LC-ωPBE predicts that a Ga dangling bond (backed by three N) near the interface of SiO2 on the polar faces of Al0.25Ga0.75N (0.6 Å into the Al0.25Ga0.75N from interface 1, the metal face, (0001), of Al0.25Ga0.75N against SiO2, total charge 0, reaction: Ga• + HCl → Ga-Cl + H) (remark: one path at one site in one model; the released atom ends up bonded, not free; an end point may not be fully relaxed; may include a change elsewhere in the stack; the path dips below its start; not checked against measurements) has an energy of the final state relative to the initial state of -0.66 eV.
r2SCAN+rVV10 gives a Si3≡Si• dangling bond near the HfO$_2$/Si(001) interface (0.7 Å into the Si from interface 2, the lower (001) face of Si against HfO2, total charge 0, reaction: Si• + H2O → Si-OH + H) (remark: one path at one site in one model; the released atom ends up bonded, not free; an end point may not be fully relaxed; the path dips below its end; not checked against measurements) an energy of the final state relative to the initial state of -0.33 eV.
HISS predicts that a regular O atom near the interface of amorphous SiO2 on β-Ga2O3(-201) (5.8 Å into the amorphous SiO2 from interface 2, total charge +1, reaction: among the atoms of O-H, a step that breaks O-H and forms O-H) (remark: one path at one site in one model; not checked against measurements) has an energy of the final state relative to the initial state of 0.30 eV.
HISS gives V_O defect in the interface region of a-HfO$_2$ on a-InGa$_3$Zn$_2$O$_8$ (1.0 Å into the amorphous HfO2 from interface 1, total charge +2, reaction: H in the O vacancy + H on a nearby anion → the vacancy + H2) (remark: one path at one site in one model; the H2 is bound to the site; the end is hardly a minimum; the reactants have a lower arrangement; not checked against measurements) an energy of the final state relative to the initial state of 0.70 eV.